Calculated properties

| Crystal | Case | Theory | Remark | Result |
|---|---|---|---|---|
| the reaction CH3C(C)CH* → CH3CC* + CH* on Ru(10-11) | - | harmonic transition-state theory on RPBE//rev-vdW-DF2 | - | log10 of the forward rate constant in s⁻¹ (200 °C) 6.3; log10 of the forward rate constant in s⁻¹ (300 °C) 7.4; log10 of the forward rate constant in s⁻¹ (400 °C) 8.2; log10 of the backward rate constant in s⁻¹ (300 °C, per site at unit coverages) 1.2 |
| the reaction BH2OC(CH3)(CHC(CH3)(O))* → BHOC(CH3)(CHC(CH3)(O))* + H* on Ir(111) | - | harmonic transition-state theory on rev-vdW-DF2 | this method missed its lab check on barriers; the barrier may be far too high, as the path may not begin at the reactant's lowest pose; an earlier saddle may be higher | log10 of the forward rate constant in s⁻¹ (200 °C) 9.6; log10 of the forward rate constant in s⁻¹ (300 °C) 10.2; log10 of the forward rate constant in s⁻¹ (400 °C) 10.6; log10 of the backward rate constant in s⁻¹ (300 °C, per site at unit coverages) 9.5; log10 of the reaction probability per collision from the gas (300 °C) 0.0 |
| the reaction Al(CH3)Br* → Al(CH3)* + Br* on Al-terminated γ-TiAl(110) | - | harmonic transition-state theory on RPBE//rev-vdW-DF2 | - | log10 of the forward rate constant in s⁻¹ (200 °C) 11.4; log10 of the forward rate constant in s⁻¹ (300 °C) 11.6; log10 of the forward rate constant in s⁻¹ (400 °C) 11.7; log10 of the backward rate constant in s⁻¹ (300 °C, per site at unit coverages) 11.5 |
| CHOH(ads) → COH(ads) + H(ads) on the Mo(110) surface | - | harmonic transition-state theory on rev-vdW-DF2 | this method missed its lab check on barriers | log10 of the forward rate constant in s⁻¹ (200 °C) 12.5; log10 of the forward rate constant in s⁻¹ (300 °C) 12.7; log10 of the forward rate constant in s⁻¹ (400 °C) 12.8; log10 of the backward rate constant in s⁻¹ (300 °C, per site at unit coverages) 4.7 |
| surface reaction SiHCl2_ads → SiHCl_ads + Cl_ads on NiSi(111), Ni/Si termination | - | harmonic transition-state theory on optB88-vdW//rev-vdW-DF2 | the same calculation in rev-vdW-DF2 missed its lab check on barriers | log10 of the forward rate constant in s⁻¹ (200 °C) 9.2; log10 of the forward rate constant in s⁻¹ (300 °C) 9.8; log10 of the forward rate constant in s⁻¹ (400 °C) 10.2; log10 of the backward rate constant in s⁻¹ (300 °C, per site at unit coverages) 5.3 |
| SiH2I* ⟶ SiHI* + H* at the Si-terminated (011) facet of RhSi (MnP structure type, lattice constants b < a < c) | - | harmonic transition-state theory on rev-vdW-DF2 | this method missed its lab check on barriers | log10 of the forward rate constant in s⁻¹ (200 °C) 9.7; log10 of the forward rate constant in s⁻¹ (300 °C) 10.4; log10 of the forward rate constant in s⁻¹ (400 °C) 10.9; log10 of the backward rate constant in s⁻¹ (300 °C, per site at unit coverages) 9.6 |
| CH3* → CH2* + H* on CH3-precovered Rh(111) (6.0 CH3/nm²) | 1.01 nm² cell | harmonic transition-state theory on optB88-vdW//rev-vdW-DF2 | the same calculation in rev-vdW-DF2 missed its lab check on clean surfaces' barriers; the search may have missed a lower arrangement of the layer | log10 of the forward rate constant in s⁻¹ (200 °C) 10.7; log10 of the forward rate constant in s⁻¹ (300 °C) 11.1; log10 of the forward rate constant in s⁻¹ (400 °C) 11.4; log10 of the backward rate constant in s⁻¹ (300 °C, per site at unit coverages) 8.0 |
| decomposition of adsorbed MoCl2 to adsorbed MoCl and adsorbed Cl on the silicon-terminated (10-11) face of hexagonal MoSi2 | - | harmonic transition-state theory on RPBE//rev-vdW-DF2 | a bond is so stretched that an adsorbate may be little more than its pieces; the barrier may be too low, as DFT didn't follow the whole path; the barrier may be far too high, as the path may not begin at the reactant's lowest pose; the path may not begin at the reactant's pose | log10 of the forward rate constant in s⁻¹ (200 °C) 6.8; log10 of the forward rate constant in s⁻¹ (300 °C) 7.8; log10 of the forward rate constant in s⁻¹ (400 °C) 8.5 |